According to HSE06 on r2SCAN geometries, substitutional P on the C site at the C core of a Lomer dislocation in SiC (silicon carbide) (F-43m) (Burgers vector 1/2⟨110⟩, line along ⟨110⟩, glide plane (001), core structure: 5/7 ring, one defect per 12.3 Å of line) (remark: the same calculation in r2SCAN missed its lab check in Si; the crystal between the cell's cores is strongly sheared) has a binding energy to the dislocation (positive if they attract, charge +1) of 1.41 eV.